Simulation summary

1. europium manganese cobalt phosphide (EuMnCoP<sub>2</sub>) (I-4m2, tetragonal): r²SCAN (remark: doubtful: it relaxed to a cell whose proportions differ from the given one's by over 8%; without LO-TO splitting) highest zone-center phonon frequency 368 cm⁻¹
2. AlS (aluminium monosulfide) (P6<sub>3</sub>/mmc, hexagonal), lattice fixed to that of GaS: PET-OMat-S+D3(BJ) (machine-learned potential) (remark: without LO-TO splitting) highest zone-center phonon frequency 490 cm⁻¹
3. ordered MgSn<sub>0.75</sub>Ge<sub>0.25</sub>N<sub>2</sub> (P1, triclinic): GGA-PBEsol (remark: without LO-TO splitting) highest zone-center phonon frequency 693 cm⁻¹
4. TiRu<sub>2</sub>RhAl<sub>2</sub> intermetallic (P4mm, tetragonal): PET-OMat-S (machine-learned potential) (remark: without LO-TO splitting) highest zone-center phonon frequency 356 cm⁻¹